Calculated properties

At the MS-B86bl level, the (001) surface of In3Se2S2 in C2/m (13.3 Å film) shows a work function φ of 4.45 eV.

At the HSE06 hybrid DFT level, Pt4RhTa5(101) in P4/mmm (t_film = 5.5 Å) shows a work function φ of 4.66 eV.

According to SOGGA, Zr5C2N3(110) in I4/mmm (t_film = 9.2 Å) has a work function φ of 2.71 eV.

According to DFT (PBEsol), Pd4Ti(110) in I4/m (t_film = 13.1 Å) has a work function φ of 4.54 eV.

According to vdW-DF2, NiRu2Mo(100) in Imm2 (t_film = 8.1 Å) has a work function φ of 4.78 eV.

According to DFT (PBEsol), a (100) film of LuZnSn2 (about 8 Å thick) has a work function φ of 3.97 eV.

According to DFT-LDA, Pb2MgSSe2(100) in Imm2 (t_film = 6.1 Å) has a work function φ of 4.45 eV.

According to BEEF-vdW, In4AuRh(101) in P4/mmm (t_film = 14.8 Å) has a work function φ of 4.25 eV.